Simulation summary

crystal; symmetry; case; theory; remark; result
clean m-HfO2(-111); -; "W atom (in F5W; bonded to 5 F, and to 2 O of the surface) of the adsorbed product of the step WF6 → WF5* + F*, adsorption density 0.76 nm⁻²"; r2SCAN ΔSCF on r2SCAN+rVV10 geometries; "not checked against measurements; the product may have lower forms; less sure for a transition metal in a compound"; initial-state part of the W 4f7/2 shift (relative to W bonded to 6 F in gaseous WF6) -1.19 eV
diffusion of the pair of substitutional Zr and a vacancy on Si sites along the (211) twin boundary in C11b WSi2; -; -; RPBE; not checked against measurements; "migration barrier (along [1-20]) 3.63 eV; migration barrier (along [21-5]) 3.63 eV; migration barrier in the easiest direction minus the bulk's 1.98 eV"
Ru(0001) surface step (CH3)3CNH2(a) → CH3C(CH2)(CH3)NH2(a) + H(a) (1.9 MeCp/nm² preadsorbed); -; supercell area of 1.59 nm²; harmonic transition-state theory on rev-vdW-DF2; "this method missed its lab check on clean surfaces' barriers; any barrier to entering the layer is left out; may be too fast, as any rise to the separated fragments isn't counted"; log10 of the reaction probability per collision from the gas (300 °C, if the layer doesn't block it) -0.6
Pca2₁ Hf0.5Zr0.5O2 with 6.25% Sn on the cation sites; -; ε = -2% (biaxial), (001) film, Hf15Zr15Sn2O64 SQS supercell, uniform P reversal along the tetragonal-mediated path; LDA; "the same calculation in r2SCAN+rVV10 missed its lab check; real films switch at far lower fields"; "intrinsic coercive field from the path's steepest slope (forward) 14.7 MV/cm; intrinsic coercive field from the path's steepest slope (backward) 15.2 MV/cm"
dissociation Al(C2H5)2(acac)* → Al(C2H5)2* + acac* on the Al/Ru-terminated RuAl(110) surface; -; acac: acetylacetonate; optB88-vdW//rev-vdW-DF2; the same calculation in rev-vdW-DF2 missed its lab check; "activation barrier from the adsorbed reactant 0.70 eV; energy of the transition state relative to the gas-phase reactant -1.71 eV"
HfC (hafnium carbide); No. 225; Nb_{Hf} defect, Δμi ≤ 0 and vacancy E_f ≥ 0 as the only bounds on the rich limits, no limits from other compounds; RPBE on r2SCAN geometries; not checked against measurements; "solution energy (Hf-rich, Nb from bulk Nb) -0.28 eV; solution energy (C-rich, Nb from bulk Nb) -1.40 eV"
wurtzite ZnO(10-10) face after fluorination to 11.9 F atoms per nm²; -; "surface Zn atom (bonded to 2 F and 2 O, and to Cl of the adsorbate; 1.2 Å below the adsorbate-free surface's top heavy atom) beside reacted AlCl3 (split into AlCl2 (on F and O) and Cl (on Zn)), adsorption density 0.75 nm⁻²"; HSE06 ΔSCF on r2SCAN+rVV10 geometries; "its lab check passed, but had no case like this; the surface is metastable, as it has a lower form; other products may be lower"; core-level Zn 2p3/2 binding-energy shift (relative to the substrate's own line) 0.45 eV
gaseous La(NH2)(OEt); -; name: amido(ethoxo)lanthanum; ωB97M-V//ωB97X-D3(BJ); not checked against measurements; adiabatic ionization energy 4.68 eV
diamond cubic Si; No. 227; (Si_{i} + As_{Si}) complex, spin-polarized, total moment 1 μB at charge state +2 and 0 μB at charge state +1, not the lowest-energy structure but a metastable one at charge state +1; HSE06; "one charge is never the lowest (negative U); it has rearranged away from the named sites; the pair isn't bound at some charges"; "transition level above valence band (+2/+1) 0.39 eV; transition level below conduction band (+2/+1) 0.75 eV"
sublimation In2(C2H6NO)2(Et)4(s) → In2(C2H6NO)2(Et)4(g) (C2H6NO has SMILES NCC[O-]); -; hypothetical molecular crystal, P21/c, primitive cell containing 2 f.u., structure prototype: the Al analog; rev-vdW-DF2; this method missed its lab check on differences between like compounds; change in zero-point energy on sublimation -3.6 kJ/mol
bare θ-TaN(0001), ending in Ta; -; "N atom (in C4H12NSi; bonded to 2 C and Si, and to Ta of the surface) of reacted SiMe2(NMe2)2 (split into C4H12NSi (on Ta) and C2H6N (on Ta)), adsorption density 1.12 nm⁻²"; PBEsol ΔSCF on r2SCAN+rVV10 geometries; "its lab check passed, but had no case like this; the surface is metastable, as it has a lower form; other products may be lower"; "core-level N 1s binding energy (from the Fermi level, calibrated to one measured line) 399.22 eV; core-level N 1s binding-energy shift (relative to the substrate's own line) 0.99 eV"
gaseous Li(dmae); -; name: (2-dimethylaminoethoxo)lithium; binary-encounter-Bethe (BEB) theory on G0W0 levels//ωB97X-D3(BJ); this method missed its lab check; peak total electron-impact ionization cross section 18.3 Å²
MoSi2 (molybdenum silicide); No. 139; La_{Mo} defect, Δμi ≤ 0 and vacancy E_f ≥ 0 as the only bounds on the rich limits, no limits from other compounds; RPBE on r2SCAN geometries; "not checked against measurements; may not be converged with the cell's size"; "solution energy (Mo-rich, La from bulk La) 6.40 eV; solution energy (Si-rich, La from bulk La) 5.02 eV"
α-quartz SiO2(0001) (9.7 geminal silanols nm⁻²); -; reaction O-H* + SiH3(NiPr2) → O-SiH3* + HNiPr2 (first ligand exchange), 1.44 nm² supercell; RPBE//r2SCAN+rVV10; "r2SCAN+rVV10 missed its lab check on barriers; the saddle covers only part of the step"; "activation barrier (from the adsorbed state) 0.40 eV; transition-state energy (relative to the separated reactants) 0.79 eV; reverse barrier (from the adsorbed products) 0.45 eV; overall barrier (largest rise from any state to a later one, desorption included) 0.79 eV"
Zn2SnO4 (zinc tin oxide); No. 91; Sc_{Zn} defect, Wyckoff 4a site, 6-fold coordinated by O, mean neighbour distance 2.13 Å; r2SCAN with HSE06 band edges; "a further charge may be stable; this method missed its lab check"; "highest stable charge 1 e; lowest stable charge 0.00 e"
reaction NiCp(NO)* → Ni(Cp)* + NO* on Al/Ni-terminated NiAl(110) precovered with 3.0 (Cp) per nm²; -; supercell area of 1.64 nm²; optB88-vdW//rev-vdW-DF2; "the same calculation in rev-vdW-DF2 missed its lab check on clean surfaces' barriers; any barrier to entering the layer is left out"; energy of the transition state relative to the gas-phase reactant -1.06 eV
AlAs (aluminum arsenide); No. 216; recoiling As atom, primary knock-on atom with 4 bonds to Al, initial kinetic energy 46.9 eV, directed along [-0.08 -1 -0.75], 33° from head-on with a bonded neighbor, aimed 0.6 Å wide of the As atom 4.0 Å ahead, one 144-atom simulation at 0 K; r2SCAN molecular dynamics; -; "potential energy over the perfect crystal's (at 6.19 fs) 2.93 eV; potential energy over the perfect crystal's (at 8.32 fs) 5.23 eV; potential energy over the perfect crystal's (at 12.82 fs) 8.54 eV; potential energy over the perfect crystal's (at 17.67 fs) 7.51 eV; potential energy over the perfect crystal's (at 26.88 fs) 16.78 eV; potential energy over the perfect crystal's (at 40.86 fs) 15.07 eV"
interstitial O in amorphous InGaZnO4 of low density (5.24 g/cm³); -; charge -2, as an oxide ion, with O bonded to Ga at 1.84 Å, Zn at 1.90 Å, In at 2.15 Å; r²SCAN; a learned potential made the glass; "highest harmonic wavenumber of the defect's atoms, with the host held 648 cm-1; Bader charge of that O -1.30 e"
CCCC(CF)O* → CCCC(C)O* + F* on η2-CuAl(001) (Al/Cu-terminated, axis convention b < c < a); -; -; harmonic transition-state theory on optB88-vdW//rev-vdW-DF2; "the same calculation in rev-vdW-DF2 missed its lab check on barriers; the surface itself rearranges"; "log10 of the forward rate constant in s⁻¹ (200 °C) 8.9; log10 of the forward rate constant in s⁻¹ (300 °C) 9.7; log10 of the forward rate constant in s⁻¹ (400 °C) 10.3; log10 of the backward rate constant in s⁻¹ (300 °C, per site at unit coverages) -9.6"
bare copper (100) substrate; -; "band of the rock of CH3 bonded to Si (the higher in wavenumber of 2 such; 3 modes per cell) at the reacting site after the step SiMe3(NMe2) → SiMe3* + NMe2*, 1.0 nm² surface cell"; r2SCAN+rVV10; "such values missed their lab check in r2SCAN+rVV10; the product may have lower forms"; "harmonic wavenumber (intensity-weighted mean) 825 cm-1; harmonic wavenumber with D in place of H 667 cm-1"
gaseous GeMe3(SiH3); -; name: trimethyl(silyl)germane; G0W0@ωB97X-D3(BJ)//ωB97X-D3(BJ); not checked against measurements; "binding energy of occupied level 8 (counted from the highest, with levels of like energy grouped) 22.0 eV; binding energy of occupied level 9 (counted from the highest, with levels of like energy grouped) 22.9 eV"
bare Co(0001) slab; -; "surface Co atom (bonded to 9 Co, and to Si of the adsorbate; level with the adsorbate-free surface's top heavy atom; one of 3 alike) beside the adsorbed product of the step SiHMe3 → SiMe3* + H*, adsorption density 1.19 nm⁻²"; r2SCAN ΔSCF on r2SCAN+rVV10 geometries; "its lab check passed, but had no case like this; the product may have lower forms; about the mean of a spin-split line"; "core-level Co 2p3/2 binding-energy shift (relative to the substrate's own line) -0.07 eV; initial-state part of the Co 2p3/2 shift (relative to the substrate's own line) -0.12 eV; final-state (screening) part of the Co 2p3/2 shift (relative to the substrate's own line) 0.05 eV"
AlN in the wurtzite structure with 25% Mg and 25% Hf cation substitution and sequential dopant filling of adjacent basal planes; -; unstrained Al24Mg12Hf12N48 supercell; r2SCAN+rVV10; -; "mean Born effective charge of Mg (perpendicular to c) 1.91 e; mean Born effective charge of Mg (along c) 1.83 e; mean Born effective charge of Hf (perpendicular to c) 3.60 e; mean Born effective charge of Hf (along c) 3.46 e; mean Born effective charge of Al (perpendicular to c) 2.58 e; mean Born effective charge of Al (along c) 2.90 e"
reaction HfF4(AsH3)(g) + e⁻ → HfF4⁻(g) + AsH3⁺(g) + e⁻; -; -; CCSD(T)//ωB97X-D3(BJ); not checked against measurements; thermochemical threshold energy at 0 K 9.59 eV
[Cu(C6H18N4)(H2O)]²⁺ complex in water; -; "square pyramidal, doublet, ligand bound by 4 amine N; ligand, in any protonation state: triethylenetetramine"; B3LYP-D4/C-PCM with no outer waters; -; highest harmonic wavenumber 3837 cm-1
PtAl2 intermetallic; No. 225; fluorite structure, P = 8 GPa, (001)[110] shear, remaining stress components relaxed, shear stress and strain measured from the hydrostatically compressed reference; r²SCAN; -; "strain normal to the plane (at 1.4% shear strain) 0.0 %; strain normal to the plane (at 3.5% shear strain) -0.1 %; strain normal to the plane (at 7% shear strain) -0.6 %"
hydrogenated amorphous silicon carbide (SiC:H) with 42% H (modelled as Si40C44H60); -; reaction Si-C + HCl → Si-Cl + H-C of one molecule with one Si-C bond, at one 1.88 Å bond picked as typical, with the attacked Si bonded to 4 C, and the leaving C to 2 H and 2 Si at angles of 107°, 108° and 111° to the bond; transition-state theory on r2SCAN+rVV10; "not checked against measurements; the glass is a bond-switching model; no tunnelling or back reaction"; "log10 of the prefactor in s⁻¹ (including the zero-point term, 25 °C) 10.9; log10 of the rate constant in s⁻¹ (once the molecule is beside the bond, 400 °C) -6.1; log10 of the rate per bond in s⁻¹ (in equilibrium with the gas at 1 bar, 400 °C) -10.9; log10 of the prefactor in s⁻¹ (including the zero-point term, 400 °C) 11.7; log10 of the rate constant in s⁻¹ (once the molecule is beside the bond, 900 °C) 1.7; log10 of the rate per bond in s⁻¹ (in equilibrium with the gas at 1 bar, 900 °C) -3.9"
C vacancy near the SiO2/4H-SiC(1-100) interface; -; 4-fold Si-coordinated site in 4H-SiC, 2.1 Å away from interface 2; HISS; "one site in one model; the same calculation in HSE06 missed its lab check"; "transition level above valence band of 4H-SiC (0/-1) 2.99 eV; transition level above valence band of 4H-SiC (-1/-2) 3.29 eV"
non-crystalline In-Zn oxide of metal composition In:Zn = 1:5; -; "Zn atom (bonded to 4 O; 3.57 Å from the defect) (the lower in coupling of 2 such) at an O vacancy (charge 0; the missing O was bonded to 1 In and 3 Zn; nearest metals Zn at 1.7 Å, Zn at 1.7 Å, Zn at 1.7 Å, In at 2.5 Å and In at 3.4 Å)"; HSE06 on r2SCAN geometries; "such values missed their lab check; a learned potential made the glass"; quadrupole coupling C_Q of ⁶⁷Zn 16.2 MHz
amorphous Ta3N5; -; reaction Ta-N + H2S → Ta-SH + H-N of one molecule with one Ta-N bond, lowest found in a search over such bonds; r2SCAN+rVV10; "barely checked against measurements; a learned potential made the glass; probably about 0.2 eV too low, to judge by coupled cluster on molecules; the search is unsure in glasses with a metal; the molecule may have easier ways to react; the attacked bond doesn't fully break"; transition-state energy (relative to the free gas and the empty glass) 1.83 eV
t-phase ZrO2 (P42/nmc) doped with 6.25% Al (cation-site basis) and 3.12% H (anion-site basis); -; zero stress, one Zr30Al2O62H2 special quasirandom structure (SQS); LDA; not checked against measurements; mean optical permittivity 5.50
COOH* on Rh(111) with C5H5 preadsorbed at 1.3 nm⁻²; -; supercell area of 1.57 nm²; rev-vdW-DF2; -; "net Bader charge on the adsorbate -0.32 e; work function change on adsorption 0.12 eV; highest harmonic wavenumber of the adsorbate 3518 cm-1"